Calculated properties

At the DFT (r2SCAN) level, a Sb(N) center in beta-silicon nitride (space group No. 176) (on the N site with 3 Si neighbours at a mean 1.74 Å, net spin 1 μB at charge +1 and 0 μB at charge 0) (remark: it has rearranged away from the named sites; one charge is never the lowest (negative U); such energies were too low in their lab check) shows a vertical emission energy if radiative (electron capture at charge +1) of 2.49 eV, a vertical photoionization energy (electron release from charge 0) of 4.75 eV, a vertical emission energy if radiative (hole capture at charge 0) of 0.24 eV and a vertical photoionization energy (hole release from charge +1) of 2.50 eV.
According to DD-r²SCAN, a Ta(Hf) center in ferroelectric orthorhombic hafnium oxide (net spin 0 μB at charge +1 and 1 μB at charge 0) (remark: such values missed their lab check) has a vertical emission energy if radiative (electron capture at charge +1) of 0.90 eV, a vertical photoionization energy (electron release from charge 0) of 2.83 eV, a vertical emission energy if radiative (hole capture at charge 0) of 4.05 eV and a vertical photoionization energy (hole release from charge +1) of 5.98 eV.
According to HISS, the Sc(Ga)-V(N) complex in alpha-gallium nitride (net spin 0 μB at charge +3 and 1 μB at charge +2, in a metastable form at charge +3) (remark: the pair isn't bound at some charges; such values missed their lab check) has a vertical emission energy if radiative (electron capture at charge +3) of 2.70 eV and a vertical photoionization energy (hole release from charge +3) of 1.35 eV.
According to hybrid DFT (HSE06), an Os(Si) center in alpha-quartz silica (space group No. 154) (net spin 0 μB at charge 0 and 1 μB at charge -1, in a metastable form at charge -1) (remark: the spin is unsure; a lower electronic state was found; such energies were too low in their lab check) has a vertical emission energy if radiative (electron capture at charge 0) of 0.96 eV, a vertical photoionization energy (electron release from charge -1) of 4.43 eV, a vertical emission energy if radiative (hole capture at charge -1) of 3.39 eV and a vertical photoionization energy (hole release from charge 0) of 6.86 eV.
According to hybrid DFT (HSE06), Pd on Si's site in diamond cubic Si (space group Fd-3m) (net spin 0 μB at charge +2 and 1 μB at charge +1) (remark: such energies were too low in their lab check) has a vertical emission energy if radiative (electron capture at charge +2) of 0.96 eV and a vertical photoionization energy (hole release from charge +2) of 0.18 eV.
At the DD-r²SCAN level, a V(Ga) center in monoclinic gallium oxide (on the Ga site with 4 O neighbours at a mean 1.84 Å, net spin 2 μB at charge -1 and 1 μB at charge -2, in a metastable form at charge -2) (remark: one charge is never the lowest (negative U); the host also self-traps holes; such values missed their lab check) shows a vertical emission energy if radiative (hole capture at charge -2) of 1.71 eV and a vertical photoionization energy (hole release from charge -1) of 4.44 eV.
According to DFT (r2SCAN), an Os(Si) center in 4H-silicon carbide (on the quasi-cubic site of Si, net spin 1 μB at charge +1 and 0 μB at charge 0, in a metastable form at charge 0) (remark: such energies were too low in their lab check) has a vertical emission energy if radiative (electron capture at charge +1) of 1.55 eV, a vertical photoionization energy (electron release from charge 0) of 2.01 eV, a vertical emission energy if radiative (hole capture at charge 0) of 0.60 eV and a vertical photoionization energy (hole release from charge +1) of 1.05 eV.